Compound	Space group	Theory	Result	experimental value
chalcopyrite copper gallium telluride	-	hybrid DFT (HSE06)	calculated direct band gap 1.39 eV	band gap 1.18 eV (chalcopyrite)
FePt2N	P4/nmm	DFT (r2SCAN)	magnetic moment per atom 0.00 Bohr magnetons per atom	-
La₂SnTe	C2/c, no. 15	r²SCAN+rVV10	crystal density 6.24 g/cm^3; decomposition energy (negative if stable) 11 meV/atom; cohesive energy 5.04 eV per atom; Fermi-level density of states 0.17 per eV per atom	-
magnesium metastannate (MgSnO₃)	R3c, no. 161	DFT-PBEsol	average volume per atom 11.2 Å³ per atom	-